Computed values

DFT (r2SCAN) gives the (100) surface of NiAl2 (I4/mmm) (no spin) a WF of 4.60 eV.
DFT (r2SCAN) gives a (110) slab of Co₂₅Ti₄ (I-43m, cubic) a WF of 4.39 eV.
DFT (r2SCAN) gives a (20-21) slab of AgMg₃ (P6₃/mmc, hexagonal) a WF of 3.90 eV.
DFT (r2SCAN) predicts that a (112) slab of Ga₂FeMn (I4/mmm, tetragonal) has a WF of 4.57 eV.
DFT (r2SCAN) predicts that the (20-1) surface of Ti3Nb2Mo (C2/m) has a WF of 3.52 eV.
r2SCAN+rVV10 predicts that the (010) surface of Cu2SnTe3 (Imm2) has a WF of 4.55 eV.
r2SCAN+rVV10 gives a (221) slab of Bi₃Ba (Pm-3m, cubic) a WF of 3.49 eV.
DFT (r2SCAN) gives a (061) slab of SnCu₂La₂ (Cmmm, orthorhombic) a WF of 3.17 eV.
DFT (PBEsol) gives a (211) slab of Mo₅Ge₃ (I4/mcm, tetragonal) a WF of 4.57 eV.
DFT (r2SCAN) gives a (201) slab of Ti₂Zr₂N₃ (C2/m, monoclinic) a WF of 3.36 eV.
DFT (r2SCAN) gives a (041) slab of Cd₆Mg₅ (Cmmm, orthorhombic) a WF of 3.76 eV.
DFT (r2SCAN) predicts that a (11-22) slab of Pt₃Y₅ (P6₃/mcm, hexagonal) has a WF of 3.18 eV.